First-principles data

We ran PBEsol ΔSCF on r2SCAN+rVV10 geometries on a surface O atom (bonded to 3 Hf, and to N of the adsorbate; 1.2 Å below the adsorbate-free surface's top heavy atom) beside intact adsorbed NH on hydroxylated monoclinic HfO2(-111), with 2.3 terminal OH and 2.3 bridging OH per nm² (coverage 0.76 per nm²) (remark: its lab check passed, but had no case like this) and found that its core-level O 1s binding energy (from the vacuum level of the adsorbate-free surface, calibrated to one measured line) is 537.30 eV and its core-level O 1s binding-energy shift (relative to the substrate's own line) is 1.95 eV. When a surface O atom (bonded to 2 Si, and to Al of the adsorbate; 1.3 Å below the adsorbate-free surface's top heavy atom) beside intact adsorbed AlMe2(OiPr) on α-cristobalite SiO2(101) slab with a surface F density of 4.9 atoms/nm² (adsorbate coverage of 0.61 per nm²) is calculated with HSE06 ΔSCF on r2SCAN+rVV10 geometries (remark: its lab check passed, but had no case like this), the core-level O 1s binding energy (from the vacuum level of the adsorbate-free surface, calibrated to one measured line) is 538.91 eV and the core-level O 1s binding-energy shift (relative to the substrate's own line) is -0.06 eV.